Formula; Case; Functional; Remark; Result
bare Au(111) surface; ordered monolayer of the phosphonic acid C12H24F3O3P (R-PO(OH)2 → RPO3H* + ½ H2, R = 12,12,12-trifluorododecyl), 4.58 molecules per nm², 1 per cell; rev-vdW-DF2; "this kind of calculation missed its lab check; such changes were mostly too negative; without the herringbone reconstruction"; change in work function after coating (Δφ) 0.30 eV
bare Pd(111); ordered monolayer of the phosphonic acid C12H27O3P (R-PO(OH)2 → RPO3H* + ½ H2, R = dodecyl), 3.81 molecules per nm², 1 per cell; BEEF-vdW on rev-vdW-DF2 geometries; "this kind of calculation missed its lab check; r2SCAN+rVV10's magnetism here may be an artefact; such changes were mostly too negative"; change in work function after coating (Δφ) -0.98 eV
bare Al(111); ordered monolayer of the alcohol C10H5F17O (R-OH → RO* + ½ H2, R = 1H,1H,2H,2H-perfluorodecyl), 2.42 molecules per nm², 1 per cell; rev-vdW-DF2; "this kind of calculation missed its lab check; such changes were mostly too negative; a thicker slab binds a little more weakly"; change in work function after coating (Δφ) -0.50 eV
clean β-Ga₂O₃(010); ordered monolayer of the carboxylic acid C7H6O2 (R-COOH → RCOO* + H*, R = phenyl, H* on a surface anion), 2.91 molecules per nm², 2 per cell; BEEF-vdW on rev-vdW-DF2 geometries; "this kind of calculation missed its lab check; such changes were mostly too negative"; vacuum level shift ΔE_vac on coating, excluding band bending -2.18 eV
uncovered (110) surface of SnO₂ with the rutile structure; ordered monolayer of C6H6O (R-OH → RO* + H*, R = phenyl, H* on a surface anion), 4.66 molecules per nm², 2 per cell; BEEF-vdW on rev-vdW-DF2 geometries; "this kind of calculation missed its lab check; sensitive to the slab's thickness; such changes were mostly too negative; may be far off, as the layer closes the slab's gap"; vacuum level shift ΔE_vac on coating, excluding band bending -2.42 eV
uncovered (110) surface of TiO₂ with the rutile structure; ordered monolayer of the thiol C12H23F3S (R-SH → RS* + H*, R = 12,12,12-trifluorododecyl, H* on a surface anion), 3.92 molecules per nm², 3 per cell; BEEF-vdW on rev-vdW-DF2 geometries; "this kind of calculation missed its lab check; sensitive to the slab's thickness; such changes were mostly too negative; not every molecule is bonded to the surface; protons moved, so the layer isn't quite the equation's product"; vacuum level shift ΔE_vac on coating, excluding band bending 1.36 eV
clean AlN(10-10); ordered monolayer of the amine C12H27N (R-NH2 → RNH2*, R = dodecyl), 4.32 molecules per nm², 2 per cell; r²SCAN+rVV10 on rev-vdW-DF2 geometries; "this kind of calculation missed its lab check; such changes were mostly too negative; protons moved, so the layer isn't quite the equation's product"; vacuum level shift ΔE_vac on coating, excluding band bending -0.56 eV
bare W(110) surface; ordered monolayer of the carboxylic acid C13H23F3O2 (R-COOH → RCOO* + ½ H2, R = 12,12,12-trifluorododecyl), 3.54 molecules per nm², 1 per cell; BEEF-vdW on rev-vdW-DF2 geometries; "this kind of calculation missed its lab check; such changes were mostly too negative; a carboxylate has bent over, and binds through its carbon too"; change in work function after coating (Δφ) -0.12 eV
bare Ti(0001) surface; ordered monolayer of the phosphonic acid C12H27O3P (R-PO(OH)2 → RPO3H* + ½ H2, R = dodecyl), 3.37 molecules per nm², 1 per cell; rev-vdW-DF2; "this kind of calculation missed its lab check; r2SCAN+rVV10's magnetism here may be an artefact; such changes were mostly too negative; without spin, though the layer may be magnetic"; change in work function after coating (Δφ) -1.87 eV
bare hex-La₂O₃(0001); ordered monolayer of the carboxylic acid C9H18O2 (R-COOH → RCOO* + H*, R = octyl, H* on a surface anion), 2.99 molecules per nm², 2 per cell; r²SCAN+rVV10 on rev-vdW-DF2 geometries; "this kind of calculation missed its lab check; such changes were mostly too negative; includes a rearrangement of the surface"; vacuum level shift ΔE_vac on coating, excluding band bending -0.80 eV
clean GaN(10-10); ordered monolayer of the sulfonic acid C18H38O3S (R-SO3H → RSO3* + H*, R = octadecyl, H* on a surface anion), 4.06 molecules per nm², 2 per cell; optB88-vdW on rev-vdW-DF2 geometries; "this kind of calculation missed its lab check; such changes were mostly too negative"; vacuum level shift ΔE_vac on coating, excluding band bending -0.09 eV
bare Ir(111); ordered monolayer of the amine C4H11N (R-NH2 → RNH2*, R = butyl), 4.49 molecules per nm², 2 per cell; r²SCAN+rVV10 on rev-vdW-DF2 geometries; "this kind of calculation missed its lab check; such changes were mostly too negative"; change in work function after coating (Δφ) -3.41 eV
uncoated W₂N(001) in the tetragonal β-Mo₂N structure type; ordered monolayer of the thiol C4H10S (R-SH → RS* + ½ H2, R = butyl), 5.46 molecules per nm², 1 per cell; rev-vdW-DF2; "this kind of calculation missed its lab check; such changes were mostly too negative"; change in work function after coating (Δφ) -0.91 eV
uncovered (110) surface of GeO₂ with the rutile structure; ordered monolayer of the carboxylic acid C13H26O2 (R-COOH → RCOO* + H*, R = dodecyl, H* on a surface anion), 3.74 molecules per nm², 2 per cell; r²SCAN+rVV10 on rev-vdW-DF2 geometries; "this kind of calculation missed its lab check; sensitive to the slab's thickness; such changes were mostly too negative"; vacuum level shift ΔE_vac on coating, excluding band bending -2.57 eV
bare tetragonal SrTiO3(001), SrO-ended; ordered monolayer of the alcohol C10H5F17O (R-OH → RO* + H*, R = 1H,1H,2H,2H-perfluorodecyl, H* on a surface anion), 1.65 molecules per nm², 1 per cell; r²SCAN+rVV10 on rev-vdW-DF2 geometries; "this kind of calculation missed its lab check; such changes were mostly too negative"; vacuum level shift ΔE_vac on coating, excluding band bending 0.49 eV
hydroxylated wurtzite ZnO(0001), with 5.6 bridging OH per nm²; ordered monolayer of the aminosilane C14H16F17NSi (O-H* + R-SiMe2(NMe2) → O-SiMe2R* + HNMe2, R = 1H,1H,2H,2H-perfluorodecyl), 2.77 molecules per nm², 1 per cell; rev-vdW-DF2; "this kind of calculation missed its lab check; the polar slab has an unscreened field; such changes were mostly too negative"; vacuum level shift ΔE_vac on coating, excluding band bending 1.84 eV
bare Rh(111) surface; ordered monolayer of the phosphonic acid C6H7O3P (R-PO(OH)2 → RPO3H* + ½ H2, R = phenyl), 4.02 molecules per nm², 2 per cell; BEEF-vdW on rev-vdW-DF2 geometries; "this kind of calculation missed its lab check; such changes were mostly too negative"; change in work function after coating (Δφ) -1.50 eV
bare Cu(100); ordered monolayer of the carboxylic acid C8H8O2 (R-COOH → RCOO* + ½ H2, R = benzyl), 3.94 molecules per nm², 2 per cell; optB88-vdW on rev-vdW-DF2 geometries; "this kind of calculation missed its lab check; such changes were mostly too negative; noisy by about 0.05 eV"; change in work function after coating (Δφ) -0.59 eV
clean TiC(100); ordered monolayer of the thiol C8H18S (R-SH → RS* + ½ H2, R = octyl), 4.29 molecules per nm², 2 per cell; rev-vdW-DF2; "this kind of calculation missed its lab check; such changes were mostly too negative"; change in work function after coating (Δφ) -0.83 eV
bare Ta(110); ordered monolayer of the alkyne C14H26 (R-C≡CH → RCC* + ½ H2, R = dodecyl), 4.35 molecules per nm², 1 per cell; BEEF-vdW on rev-vdW-DF2 geometries; "this kind of calculation missed its lab check; such changes were mostly too negative"; change in work function after coating (Δφ) -0.85 eV
4H-SiC(0001), with one OH on each top Si atom; ordered monolayer of the aminosilane C15H36N2Si (O-H* + R-SiMe2(NMe2) → O-SiMe2R* + HNMe2, R = 11-aminoundecyl), 2.04 molecules per nm², 1 per cell; optB88-vdW on rev-vdW-DF2 geometries; "this kind of calculation missed its lab check; on the hexagonally stacked one of this polytype's two terraces; such changes were mostly too negative; the uncoated slab has two close forms, which differ in work function"; vacuum level shift ΔE_vac on coating, excluding band bending -0.21 eV
clean RuO₂(110); ordered monolayer of the phosphonic acid C12H27O3P (R-PO(OH)2 → RPO3H* + H*, R = dodecyl, H* on a surface anion), 2.55 molecules per nm², 1 per cell; rev-vdW-DF2; "this kind of calculation missed its lab check; r2SCAN+rVV10's magnetism here may be an artefact; such changes were mostly too negative; without spin, though the layer may be magnetic"; change in work function after coating (Δφ) -0.99 eV
bare monoclinic HfO2(-111); ordered monolayer of the thiol C6HF5S (R-SH → RS* + H*, R = pentafluorophenyl, H* on a surface anion), 3.44 molecules per nm², 3 per cell; r²SCAN+rVV10 on rev-vdW-DF2 geometries; "this kind of calculation missed its lab check; such changes were mostly too negative; protons moved, so the layer isn't quite the equation's product"; vacuum level shift ΔE_vac on coating, excluding band bending 0.44 eV
clean θ-TaN(0001) (Ta-terminated); ordered monolayer of the carboxylic acid C5H10O2 (R-COOH → RCOO* + ½ H2, R = butyl), 4.48 molecules per nm², 1 per cell; r²SCAN+rVV10 on rev-vdW-DF2 geometries; "this kind of calculation missed its lab check; such changes were mostly too negative; a carboxylate has bent over, and binds through its carbon too"; change in work function after coating (Δφ) -2.57 eV
clean TiN(100); ordered monolayer of the phosphonic acid C11H26NO3P (R-PO(OH)2 → RPO3H* + ½ H2, R = 11-aminoundecyl), 3.74 molecules per nm², 1 per cell; rev-vdW-DF2; "this kind of calculation missed its lab check; such changes were mostly too negative"; change in work function after coating (Δφ) -0.19 eV
bare Ni(111) surface; ordered monolayer of the amine C10H6F17N (R-NH2 → RNH2*, R = 1H,1H,2H,2H-perfluorodecyl), 3.21 molecules per nm², 1 per cell; rev-vdW-DF2; "this kind of calculation missed its lab check; such changes were mostly too negative"; change in work function after coating (Δφ) -1.42 eV
bare Co(0001) surface; ordered monolayer of the carboxylic acid C12H22O2 (R-COOH → RCOO* + ½ H2, R = undec-10-enyl), 3.81 molecules per nm², 1 per cell; r²SCAN+rVV10 on rev-vdW-DF2 geometries; "this kind of calculation missed its lab check; such changes were mostly too negative"; change in work function after coating (Δφ) -1.18 eV
bare Pt(111) surface; ordered monolayer of the phosphonic acid C10H6F17O3P (R-PO(OH)2 → RPO3H* + ½ H2, R = 1H,1H,2H,2H-perfluorodecyl), 3.75 molecules per nm², 1 per cell; r²SCAN+rVV10 on rev-vdW-DF2 geometries; "this kind of calculation missed its lab check; such changes were mostly too negative"; change in work function after coating (Δφ) 0.07 eV
bare Ag(111) surface; ordered monolayer of the alkyne C14H26 (R-C≡CH → RCC* + ½ H2, R = dodecyl), 4.63 molecules per nm², 1 per cell; r²SCAN+rVV10 on rev-vdW-DF2 geometries; "this kind of calculation missed its lab check; such changes were mostly too negative"; change in work function after coating (Δφ) -1.59 eV
bare RuAl(110); ordered monolayer of the carboxylic acid C12H24O3 (R-COOH → RCOO* + ½ H2, R = 11-hydroxyundecyl), 5.32 molecules per nm², 2 per cell; r²SCAN+rVV10 on rev-vdW-DF2 geometries; "this kind of calculation missed its lab check; r2SCAN+rVV10's magnetism here may be an artefact; such changes were mostly too negative"; change in work function after coating (Δφ) -0.85 eV
bare ZrN(100); ordered monolayer of the phosphonic acid C4H11O3P (R-PO(OH)2 → RPO3H* + ½ H2, R = butyl), 3.82 molecules per nm², 2 per cell; r²SCAN+rVV10 on rev-vdW-DF2 geometries; "this kind of calculation missed its lab check; such changes were mostly too negative"; change in work function after coating (Δφ) 0.32 eV
Si(110), with one H on each top Si atom; ordered monolayer of the alkene C12H7F17 (Si-H* + R-CH=CH2 → Si-CH2CH2R*, R = 1H,1H,2H,2H-perfluorodecyl), 3.19 molecules per nm², 2 per cell; BEEF-vdW on rev-vdW-DF2 geometries; "this kind of calculation missed its lab check; such changes were mostly too negative"; vacuum level shift ΔE_vac on coating, excluding band bending 0.62 eV